Computed values

Within r2SCAN, LiSc2NbC2 (space group P6_3/mmc) is found to have a V/N of 16 Å³ per atom.
Within r2SCAN, Tl2SiF6 (space group Fm-3m) is found to have a ΔE_f of -2.9 eV/atom.
Within r2SCAN, TlScZrS6 (space group C2/m) is found to have a V/N of 22 Å³ per atom.
Within r2SCAN, GdBiHfO2 (space group I4mm) is found to have a magnetic moment per atom of 0.0 μB/atom.
Within PBE, LiLaSnTe (space group P4/nmm) is found to have a theoretical density of 5.98 g/cm³, an energy above the lowest-energy combination of other phases of 46 meV/atom, a cohesive energy (E_coh) of 3.86 eV/atom and a Fermi-level density of states of 0.22 per eV per atom.
Ti2Nb4HgSn (space group Pmmm) was studied in r2SCAN, where its theoretical density equals 8.96 g/cm³, its cohesive energy (E_coh) equals 4.96 eV/atom and its Fermi-level density of states equals 1.13 per eV per atom.
Within r2SCAN+rVV10, MgAgSb (space group F-43m) is found to have a ΔE_f of -0.2 eV/atom.
Within PBE linear response, Ba2ReTcO6 (space group Fm-3m) (transition: Curie) is found to have a Curie-Weiss temperature from linear response of -735 K and a width of the magnon spectrum calculated by linear response of 367 meV.